r2SCAN+U shifted to the HSE06 gap gives Li₂CeMoF₈ in P1̄ a lowest photon energy with direct absorption coefficient α_dir ≥ 1 μm⁻¹ of 5.85 eV, a theoretical E_onset − Eg of 1.40 eV, a lowest photon energy with direct absorption coefficient α_dir ≥ 10 μm⁻¹ of 9.71 eV, an optical absorption coefficient for vertical transitions at a wavelength of 589 nm of 0.00 per μm and a theoretical maximum power conversion efficiency of a 0.5 μm thick solar cell from direct absorption of 0.0 %. r2SCAN+U shifted to the HSE06 gap gives Na₂MnCr₂O₆ in C2/m a lowest photon energy with direct absorption coefficient α_dir ≥ 1 μm⁻¹ of 3.43 eV, a theoretical E_onset − Eg of 0.12 eV, a lowest photon energy with direct absorption coefficient α_dir ≥ 10 μm⁻¹ of 3.56 eV, an optical absorption coefficient for vertical transitions at a wavelength of 589 nm of 0.00 per μm and a theoretical maximum power conversion efficiency of a 0.5 μm thick solar cell from direct absorption of 1.5 %. r2SCAN+U shifted to the HSE06 gap gives Li2CoMn(PO4)2 in P21/m a lowest photon energy with direct absorption coefficient α_dir ≥ 1 μm⁻¹ of 4.49 eV, a theoretical E_onset − Eg of 0.09 eV, a lowest photon energy with direct absorption coefficient α_dir ≥ 10 μm⁻¹ of 7.41 eV, an optical absorption coefficient for vertical transitions at a wavelength of 589 nm of 0.00 per μm and a theoretical maximum power conversion efficiency of a 0.5 μm thick solar cell from direct absorption of 0.0 %. r2SCAN shifted to the HSE06 gap predicts that KRh(SeO4)2 in R-3 has a lowest photon energy with direct absorption coefficient α_dir ≥ 1 μm⁻¹ of 4.03 eV, a theoretical E_onset − Eg of 0.16 eV, a lowest photon energy with direct absorption coefficient α_dir ≥ 10 μm⁻¹ of 4.29 eV, an optical absorption coefficient for vertical transitions at a wavelength of 589 nm of 0.00 per μm and a theoretical maximum power conversion efficiency of a 0.5 μm thick solar cell from direct absorption of 0.0 %. r2SCAN shifted to the HSE06 gap predicts that CaSbF5 in Cc has a lowest photon energy with direct absorption coefficient α_dir ≥ 1 μm⁻¹ of 6.35 eV, a theoretical E_onset − Eg of 0.30 eV, a lowest photon energy with direct absorption coefficient α_dir ≥ 10 μm⁻¹ of 6.51 eV, an optical absorption coefficient for vertical transitions at a wavelength of 589 nm of 0.00 per μm and a theoretical maximum power conversion efficiency of a 0.5 μm thick solar cell from direct absorption of 0.0 %. r2SCAN+U+rVV10 shifted to the HSE06 gap predicts that KCaMoCl₆ in P3̄1c has a lowest photon energy with direct absorption coefficient α_dir ≥ 1 μm⁻¹ of 4.21 eV, a theoretical E_onset − Eg of 0.38 eV, a lowest photon energy with direct absorption coefficient α_dir ≥ 10 μm⁻¹ of 5.47 eV, an optical absorption coefficient for vertical transitions at a wavelength of 589 nm of 0.00 per μm and a theoretical maximum power conversion efficiency of a 0.5 μm thick solar cell from direct absorption of 0.0 %. r2SCAN shifted to the HSE06 gap predicts that YScUO₆ in P3̄1c has a lowest photon energy with direct absorption coefficient α_dir ≥ 1 μm⁻¹ of 4.20 eV, a theoretical E_onset − Eg of 0.29 eV, a lowest photon energy with direct absorption coefficient α_dir ≥ 10 μm⁻¹ of 4.88 eV, an optical absorption coefficient for vertical transitions at a wavelength of 589 nm of 0.00 per μm and a theoretical maximum power conversion efficiency of a 0.5 μm thick solar cell from direct absorption of 0.0 %. r2SCAN shifted to the HSE06 gap gives NaBaB₉O₁₅ in R3c a lowest photon energy with direct absorption coefficient α_dir ≥ 1 μm⁻¹ of 7.96 eV, a theoretical E_onset − Eg of 0.65 eV, a lowest photon energy with direct absorption coefficient α_dir ≥ 10 μm⁻¹ of 8.72 eV, an optical absorption coefficient for vertical transitions at a wavelength of 589 nm of 0.00 per μm and a theoretical maximum power conversion efficiency of a 0.5 μm thick solar cell from direct absorption of 0.0 %. r2SCAN shifted to the HSE06 gap with spin–orbit coupling predicts that LiSrIrF6 in P312 has a lowest photon energy with direct absorption coefficient α_dir ≥ 1 μm⁻¹ of 5.27 eV, a theoretical E_onset − Eg of 0.85 eV, a lowest photon energy with direct absorption coefficient α_dir ≥ 10 μm⁻¹ of 8.92 eV, an optical absorption coefficient for vertical transitions at a wavelength of 589 nm of 0.00 per μm and a theoretical maximum power conversion efficiency of a 0.5 μm thick solar cell from direct absorption of 0.0 %. r2SCAN shifted to the HSE06 gap gives rhombohedral perovskite lanthanum gallate a lowest photon energy with direct absorption coefficient α_dir ≥ 1 μm⁻¹ of 5.66 eV, a theoretical E_onset − Eg of 0.19 eV, a lowest photon energy with direct absorption coefficient α_dir ≥ 10 μm⁻¹ of 6.24 eV, an optical absorption coefficient for vertical transitions at a wavelength of 589 nm of 0.00 per μm and a theoretical maximum power conversion efficiency of a 0.5 μm thick solar cell from direct absorption of 0.0 %. r2SCAN shifted to the HSE06 gap gives barium oxalate in P1̄ a lowest photon energy with direct absorption coefficient α_dir ≥ 1 μm⁻¹ of 5.23 eV, a theoretical E_onset − Eg of 0.31 eV, a lowest photon energy with direct absorption coefficient α_dir ≥ 10 μm⁻¹ of 6.23 eV, an optical absorption coefficient for vertical transitions at a wavelength of 589 nm of 0.00 per μm and a theoretical maximum power conversion efficiency of a 0.5 μm thick solar cell from direct absorption of 0.0 %. r2SCAN shifted to the HSE06 gap predicts that CaSc₂HfS₆ in R3 has a lowest photon energy with direct absorption coefficient α_dir ≥ 1 μm⁻¹ of 2.91 eV, a theoretical E_onset − Eg of 0.04 eV, a lowest photon energy with direct absorption coefficient α_dir ≥ 10 μm⁻¹ of 3.14 eV, an optical absorption coefficient for vertical transitions at a wavelength of 589 nm of 0.00 per μm and a theoretical maximum power conversion efficiency of a 0.5 μm thick solar cell from direct absorption of 5.6 %. r2SCAN+rVV10 shifted to the HSE06 gap predicts that Na₃Y₂BiSe₆ in C2/m has a lowest photon energy with direct absorption coefficient α_dir ≥ 1 μm⁻¹ of 3.55 eV, a theoretical E_onset − Eg of 0.39 eV, a lowest photon energy with direct absorption coefficient α_dir ≥ 10 μm⁻¹ of 3.65 eV, an optical absorption coefficient for vertical transitions at a wavelength of 589 nm of 0.00 per μm and a theoretical maximum power conversion efficiency of a 0.5 μm thick solar cell from direct absorption of 1.0 %. r2SCAN+U shifted to the HSE06 gap gives Rb₃Li₂UBr₉ in P3̄m1 a lowest photon energy with direct absorption coefficient α_dir ≥ 1 μm⁻¹ of 3.72 eV, a theoretical E_onset − Eg of 0.83 eV, a lowest photon energy with direct absorption coefficient α_dir ≥ 10 μm⁻¹ of 5.07 eV, an optical absorption coefficient for vertical transitions at a wavelength of 589 nm of 0.00 per μm and a theoretical maximum power conversion efficiency of a 0.5 μm thick solar cell from direct absorption of 1.3 %. r2SCAN shifted to the HSE06 gap with spin–orbit coupling gives K₂TlAl₃F₁₂ in R3̄m a lowest photon energy with direct absorption coefficient α_dir ≥ 1 μm⁻¹ of 6.46 eV, a theoretical E_onset − Eg of 0.10 eV, a lowest photon energy with direct absorption coefficient α_dir ≥ 10 μm⁻¹ of 6.46 eV, an optical absorption coefficient for vertical transitions at a wavelength of 589 nm of 0.00 per μm and a theoretical maximum power conversion efficiency of a 0.5 μm thick solar cell from direct absorption of 0.0 %. r2SCAN shifted to the HSE06 gap gives rubidium tetraperoxoniobate in I4̄2m a lowest photon energy with direct absorption coefficient α_dir ≥ 1 μm⁻¹ of 4.88 eV, a theoretical E_onset − Eg of 0.23 eV, a lowest photon energy with direct absorption coefficient α_dir ≥ 10 μm⁻¹ of 5.19 eV, an optical absorption coefficient for vertical transitions at a wavelength of 589 nm of 0.00 per μm and a theoretical maximum power conversion efficiency of a 0.5 μm thick solar cell from direct absorption of 0.0 %.